{"compound": "KTaO3 perovskite", "system": "(111) film at 0% biaxial strain, space group Pm-3m, pseudocubic axes a ≤ b ≤ c", "method": "PBEsol", "remark": "the same calculation in r2SCAN+rVV10 missed its lab check; r2SCAN+rVV10 missed a lab check of how strain shifts anatase's soft mode; the soft mode is very sensitive to the pseudopotentials", "soft-mode frequency along the a axis [cm^-1]": 73, "ω_soft (E ∥ b) [cm^-1]": 73, "frequency of the soft mode polarized along c [cm^-1]": 73, "soft-mode dielectric strength normalised to the sum over all polar phonons (E ∥ a)": 0.97, "b-axis soft-mode contribution normalized to the b-axis ionic dielectric constant": 0.97, "fraction of the c-axis ionic permittivity due to the soft mode": 0.97}